{"compound": "IrSbTe", "space_group": "No. 198", "method": "GGA-PBEsol", "remark": "doubtful: two programs disagree under PBEsol", "electron band mass [m_0]": 0.58}
{"compound": "LiS", "space_group": "No. 194", "system": "+3% biaxial strain in the (0001) plane", "method": "TPSS", "hole effective mass (harmonic mean over directions) [m_0]": 0.907}
{"compound": "In4Ga3AlAs8", "space_group": "No. 115", "system": "+1.5% uniaxial strain along [110]", "method": "MACE-MPA-0 (machine-learned potential)", "V/N [Å3/atom]": 26.8}
{"compound": "Nb3CoNi2Si3", "space_group": "No. 156", "method": "SevenNet-0 (machine-learned potential)", "V/N [Å3/atom]": 15.2}
{"compound": "Sr2Ca2AsBiO", "space_group": "I4mm", "system": "+3% biaxial strain in the (110) plane", "method": "r²SCAN", "V/N [Å3/atom]": 28.2}
{"compound": "Cd3BeSSe3", "space_group": "P3m1", "method": "HLE17", "electron band mass [m_0]": 0.19}
{"compound": "MgHfSi2O7", "space_group": "No. 5", "method": "SevenNet-0 (machine-learned potential)", "bulk modulus B [GPa]": 141}
{"compound": "CrAl", "space_group": "No. 227", "system": "-1.5% biaxial strain in the (110) plane", "method": "GW (G0W0 from HSE06)", "calculated direct gap Eg,dir [eV]": 1.380}
{"compound": "Hf4SiC3", "space_group": "P63/mmc", "method": "PET-OMAD-S (machine-learned potential)", "lowest zone-center optical phonon frequency (negative if imaginary) [cm⁻¹]": 42.23}
{"compound": "BaNiPb2", "space_group": "Cmcm", "method": "GGA-PBEsol", "density of states within about 0.2 eV of the Fermi energy [states/eV per atom]": 0.684}
{"compound": "ThOI2", "space_group": "No. 160", "method": "SevenNet-l3i5+D3(BJ) (machine-learned potential)", "remark": "without LO-TO splitting", "highest phonon wavenumber at q = 0 (without LO–TO splitting) [cm⁻¹]": 290}
{"compound": "Fe2AgAl3", "space_group": "P4/mmm", "method": "LDA", "remark": "doubtful: it includes the strain energy of another functional's geometry", "E_f [eV per atom]": -0.34}